DFT results

* uncovered MgO (100) crystal face, etch step CHF3(g) → CHF2 (on 1 Mg and 1 O) + F (on 1 Mg) (CHF3 breaking its C-F bond), simulation box with 1.41 nm² in-plane area: r²SCAN+rVV10 (remark: charges from the smooth valence density) total Bader charge of the gas-derived atoms at the transition state -0.39 e, net Bader charge on the atoms originating from the gas, with the products adsorbed -0.39 e
* gas-phase dissociative ionization e⁻ + Ta(NtBu)(NMe2)3 → Ta(NtBu)(NMe2)2⁺ + NMe2 + 2 e⁻: B2GP-PLYP-D3(BJ)//ωB97X-D3(BJ) (remark: not checked against measurements) thermochemical onset at 0 K 9.79 eV
* amorphous In-Zn mixed oxide with a molar In-to-Zn ratio of 1:2, O atom (bonded to 3 In and 1 Zn at 1.95 to 2.26 Å), sample 1, generated by quenching, no defect introduced: r²SCAN with semicore states (remark: such values missed their lab check; a learned potential made the glass) ¹⁷O QCC (C_Q) 2.41 MHz
* (111) SrTiO$_{3}$/CaHfO$_{3}$ perovskite SL, 1 and 1 cation planes in turn, stress-free, space group Pc, pseudocubic axes a ≤ b ≤ c: PBEsol on r²SCAN+rVV10 geometries (remark: not checked against measurements) average oxygen Born charge along a -2.91 e, mean O BEC along b -2.92 e, mean cc component of the Born effective charge tensor of O -2.92 e
* baddeleyite-type HfO$_{2}$, interstitial Ru atom, charge +3, spin 1/2, about Ci symmetry, nucleus: Ru with 6 O at 1.98 to 2.18 Å and 2 Hf at 2.58 Å, part of the defect and with the most spin: PBEsol on HSE06 geometries (remark: not checked against measurements) ¹⁰¹Ru nuclear quadrupole coupling constant e²qQ/h 191 MHz
* missing O atom near the interface of amorphous ZrO$_{2}$ with amorphous Al$_{2}$O$_{3}$, 0.1 Å into the amorphous Al2O3 from interface 1, total charge 0, reaction: the O vacancy + H2 → 2 H on its cations: r2SCAN meta-GGA (remark: one path at one site in one model; the H2 is bound to the site; not checked against measurements) E$_{FS}$ − E(site⁰) − E(H$_{2}$, gas) -0.67 eV
* ZnGaInO$_{4}$ (P2/m, #10), Zn on the In site, Ga and Zn ordered in rows, charge 0, spin 1/2, on the In site with 6 O at a mean 2.19 Å, about C2h symmetry, nucleus: In with 6 O at 2.16 to 2.23 Å, 2.18 Å from the atom with the most spin, mean of 2 alike: r²SCAN on HSE06 geometries NQCC of ¹¹⁵In 179 MHz, Voronoi spin population of the atom -0.003 electrons
* dried amorphous SiO2, with strained, exposed Si and 1.4 free OH per nm², butanethiol adsorbed, 1.45 nm² cell: transition-state theory on r²SCAN+rVV10 (remark: not checked against measurements; one patch of a glass that a learned potential made; the slab has a lower form) activation energy of non-dissociative desorption at 250 °C (Arrhenius) 1.08 eV, log10(A$_{des}$ / s⁻¹) for molecular desorption at 250 °C 18.2, log10 k$_{des}$ (k$_{des}$ in s⁻¹) for desorption of the intact molecule at 150 °C 5.3, log10 k$_{des}$ (k$_{des}$ in s⁻¹) for desorption of the intact molecule at 250 °C 7.8, log10 k$_{des}$ (k$_{des}$ in s⁻¹) for desorption of the intact molecule at 350 °C 9.4, log10 k$_{des}$ (k$_{des}$ in s⁻¹) for desorption of the intact molecule at 450 °C 10.6